First-principles data

Q: What does r2SCAN+rVV10 give for an isolated Bi adatom on Au(111)?
A: The distance to the nearest Au atom (at the easiest hop's saddle) is 2.69 Å, the height above the clean surface's outermost atom (at the easiest hop's saddle) is 2.06 Å, the Bader charge (at the easiest hop's saddle) is 0.55 e and the magnitude of its Hirshfeld spin moment (at the easiest hop's saddle) is 0.00 μB.